Computed values

crystal & symmetry & functional & remark & result \\
\hline
Ge3Ra & No. 166 & r2SCAN+rVV10 & with most of the surface rearranged & weighted surface energy of the Wulff shape 0.57 J m⁻²; Wulff area ratio A_{hkl}/A_total for the dominant form 51 %; equilibrium morphology flatness 1; crystal elongation from the Wulff construction 1.36; sphericity (Wulff construction) 0.90; ΔEf (5 nm particle) -0.193 eV per atom \\
delafossite CuO2Y & No. 166 & DFT (r2SCAN) & - & modulus of rigidity 36 GPa; tensile modulus 100 GPa \\
TiNiZn2 & Fm-3m & DFT (r2SCAN) & - & D_calc 7.51 g/cc; E_hull (compound itself excluded from the hull) 95 meV/atom; cohesion energy 3.31 eV per atom; DOS at EF 0.49 per eV per atom \\
AlAsSe2Zn2 & No. 21 & DFT (r2SCAN) & - & bulk modulus B 66 GPa \\